Calculated properties

Ni(dmap)2 adsorbed on Al-terminated Ni2Al3(10-11), dmap: 1-dimethylamino-2-propoxide by rev-vdW-DF2 => maximum C-N bond length within the adsorbate 1.50 Å, d_Ni–O of the adsorbed species 2.17 Å